Computed values

compound, space group, case, functional, remark, result
"hydroxylated MgO(111), with 13.1 bridging OH per nm²", -, "band of the bend of OH bonded to three Mg (mixed with the bend of OH bonded to Hf and three Mg; the 4th highest in wavenumber of 4 such; 6 modes per cell) at the reacting site after the step O-H* + Hf(NMe2)4 → O-Hf(NMe2)3* + HNMe2, 0.9 nm² cell", rev-vdW-DF2, "such values missed their lab check in r2SCAN+rVV10; the product may have lower forms; less sure, as it couples to atoms that were held", harmonic wavenumber (intensity-weighted mean) 596 cm-1
initially clean Cu(110) with 16.7 Cl atoms added per nm², -, "recoil ejection of Cl from the surface, kick along the outward normal to the Cl atom, which has 2 Cl-Cu bonds to the surface and lies 2.61 Å below the highest atom, 0.72 nm² cell at 0 K, one trajectory after a recoil of 5.866 eV", r2SCAN molecular dynamics, -, force pulling the Cl back (at 9.37 fs) 1.49 eV/Å; force pulling the Cl back (at 19.5 fs) 0.50 eV/Å; force pulling the Cl back (at 29.69 fs) 0.71 eV/Å; force pulling the Cl back (at 40.27 fs) 1.36 eV/Å; force pulling the Cl back (at 49.9 fs) 1.47 eV/Å; force pulling the Cl back (at 62.9 fs) 1.27 eV/Å
reaction Ni(tmeda)Cl2* → Ni(tmeda)Cl* + Cl* on Ni/Si-terminated NiSi(111) precovered with 2.6 N(CH3)2 per nm², -, "1.54 nm² cell, tmeda: tetramethylethylenediamine", optB88-vdW//rev-vdW-DF2, "the same calculation in rev-vdW-DF2 missed its lab check on clean surfaces' barriers; the barrier may be too high, as the path starts above the reactants' lowest state; any barrier to entering the layer is left out", energy of the transition state relative to the gas-phase reactant -0.54 eV
SrTiO3 in non-crystalline form, -, "reaction Ti-O + H2 → Ti-H + H-O of one molecule with one Ti-O bond, at one 1.8 Å bond picked as typical, with the attacked Ti bonded to 4 O, and the leaving O to 1 Ti and 4 Sr at angles of 83°, 86°, 106° and 120° to the bond", r2SCAN on r2SCAN+rVV10 geometries, the same calculation in r2SCAN+rVV10 missed its lab check on reaction energies; a learned potential made the glass; other bonds change too; the search is unsure in glasses with a metal; reducing the cations instead may be far more favourable; the attacked bond doesn't fully break, "reaction energy (from the free gas and the empty glass, negative if favourable) 1.50 eV"
tungsten disulphide, -, "W primary knock-on atom (PKA), 2H polytype, bonded to 6 S, 150-atom cell at 0 K, at r2SCAN+rVV10's lattice, kicked along [1 -0.71 -0.29 -0.73], 24° from pointing at a bonded neighbour, on a line that passes 1.0 Å from the S atom 2.2 Å ahead, one trajectory after a recoil of 18.8 eV", HSE06 on r2SCAN geometries, not checked against measurements, energy stored in the relaxed damage 10.27 eV
the reaction Ti(CH3)2Cp2* → Ti(CH2)(CH3)Cp2* + H* on Si-terminated C54-TiSi2(111) precovered with 17.6 Ti per nm², -, 1.82 nm² cell, rev-vdW-DF2, this method missed its lab check on clean surfaces' barriers; the program warned about an electronic state; it may split as it lands, activation barrier from the adsorbed reactant 0.27 eV
TiSi2O6 in non-crystalline form, -, "one H2O molecule, at one cell's lowest site, centred 2.28 Å from the nearest atom of the undisturbed glass, closest contact H to O 1.63 Å", PBE0-D3(BJ) on r2SCAN+rVV10 geometries, not checked against measurements; a learned potential made the glass; bonds of the glass change, "solution energy (from the free gas, negative if bound) -1.31 eV"
beta-Ga2O3, C2/m, "Ca on Ga's site next to Ge on Ga's site, charge 0, on the Ga site with 6 O at 1.94 to 2.07 Å and the Ga site with 4 O at 1.84 to 1.87 Å, atom: Ge with 4 O at 1.73 to 1.78 Å, part of the defect", PBEsol ΔSCF on r2SCAN geometries, such values missed their lab check, core-level Ge 2p binding-energy shift (relative to Ge on Ga's site at charge +1) -0.41 eV
amorphous In-Ga-Zn oxide (In:Ga:Zn = 3:2:1), -, "Ga atom (bonded to 5 O; 3.46 Å from the defect) at an O vacancy holding one H (charge +1; as H on metal; the missing O was bonded to 3 In and 1 Ga; nearest metals In at 2.1 Å, In at 2.3 Å, In at 2.3 Å, Ga at 2.4 Å and Ga at 3.7 Å)", LAK on r2SCAN geometries, such values missed their lab check; a learned potential made the glass, quadrupole coupling C_Q of ⁷¹Ga -28.2 MHz
the aqueous cleavage of the Si-N bond of Si(NH2)2(OH)-NH2 (a cluster model of silicon nitride) by H2F3⁻, -, "3 further explicit waters, etchant at 1 mol/L, associative path", ωB97M-V/C-PCM//B3LYP-D4, this method missed its lab check; ωB97M-V's Si-N barriers are far below those from measured etch rates, "Gibbs energy barrier at 25 °C (largest rise from the reactants or any minimum reached first, even off the path) 30.0 kJ/mol; log10 of the Eyring rate per bond in s⁻¹ (25 °C, 1 mol/L of etchant) 7.5"
"aqueous cleavage of the Sn-O bond of Sn(OH)3-OIn(OH)2(H2O) (a cluster model of an oxide of In, Ga, Zn or Sn, such as IGZO or ITO) by H2O2 (keeping its O-O bond)", -, "3 further explicit waters, etchant at 1 mol/L, a path on which the metal first binds the new group", ωB97M-V/SMD//B3LYP-D4, "this method missed its lab check; the metal has fewer neighbors than in many solids, so may react far more easily than its film; the metal may hold too few waters; ωB97M-V's barriers on metals are below measured ones; forms with a further bridge, which can be much lower, were left out", gas-phase electronic part of the Gibbs energy barrier at 25 °C 0.4 kJ/mol; continuum solvation part of the Gibbs energy barrier at 25 °C 48.5 kJ/mol; zero-point part of the Gibbs energy barrier at 25 °C 1.7 kJ/mol; thermal enthalpy part of the Gibbs energy barrier at 25 °C -3.6 kJ/mol; entropic (-TΔS) part of the Gibbs energy barrier at 25 °C 6.8 kJ/mol
gas-phase oxygen atom transfer (OAT) reaction of CuI with N2O forming CuOI and N2, -, -, ωB97M-V//ωB97X-D3(BJ), this method missed its lab check on activation energies; spin-contaminated; a lower saddle may exist; a far lower saddle may exist, "activation enthalpy at 298 K (from separated reactants, singlet path) 111.8 kJ/mol"
near-interface C_O plus H in an a-Al2O3/a-InGaZnO4 stack, -, 6.9 Å into the amorphous InGaZnO4 from interface 1, HISS, one site in one model; shallow levels aren't counted; the passivant doesn't stay bonded at the defect; includes a wider rearrangement of the stack; its depth differs with its charge, stable charge across the gap of amorphous InGaZnO4 7 e
α-quartz germanium oxide, "P3121, #152", "substitutional yttrium on the germanium site, net spin 1 μB at charge 0 and 0 μB at charge -1", r²SCAN, the same atoms are lower as another defect; one vibration describes it poorly; such values missed their lab check, "Huang Rhys factor (charge 0, from the geometry of charge -1) 27; effective phonon energy (charge 0, along the 0/-1 configuration coordinate) 13 meV; Huang Rhys factor (charge -1, from the geometry of charge 0) 76; effective phonon energy (charge -1, along the 0/-1 configuration coordinate) 16 meV; emission width at 0 K (electron capture at charge 0) 0.45 eV"
net deposition reaction 5 Ti(N(CH3)2)4(gas) + 9 SiH2Cl2(gas) = Ti5Si3(solid) + 6 SiHCl3(gas) + 20 CH3NCH2(gas) + 16 H2(gas), -, -, rev-vdW-DF2, "this method missed its lab check, putting depositions too far uphill", electronic reaction energy 26.09 eV; reaction free energy with each gas at 1 bar (200 °C) 4.57 eV; reaction free energy with each gas at 1 bar (300 °C) 0.84 eV; reaction free energy with each gas at 1 bar (400 °C) -2.94 eV
zinc telluride, "F-43m, #216", "Cd substituting for Zn at the Te core of a 30° Shockley partial, Burgers vector 1/6⟨112⟩, line along ⟨110⟩, glide plane (111), lowest core structure found, one defect per 17.3 Å of line", dielectric-dependent r2SCAN hybrid on r2SCAN geometries, the same calculation in r2SCAN missed its lab check in Si, "binding energy to the dislocation (positive if they attract, charge 0) 0.19 eV"